Simulation summary

Calculations on La2Ni3PtSi4 (P-4m2) with r²SCAN yield a La-site Vzz of 3.03 ×10²¹ V/m², an asymmetry parameter η of the La EFG tensor of 0.57, a magnitude of e²qQ/h at the La site of 15.1 MHz and a highest La NQR frequency of 3.13 MHz.